Simulation summary

Crystal, Method, Remark, "Log10 of the forward rate constant in s⁻¹ (200 °C, per site at unit coverages)", "Log10 of the forward rate constant in s⁻¹ (300 °C, per site at unit coverages)", "Log10 of the forward rate constant in s⁻¹ (400 °C, per site at unit coverages)", "Log10 of the backward rate constant in s⁻¹ (300 °C, per site at unit coverages)"
Cl* + H2* → H* + HCl* on Rh(111), harmonic transition-state theory on RPBE//rev-vdW-DF2, "only an estimate, as no saddle converged", 1.7, 3.7, 5.0, 9.3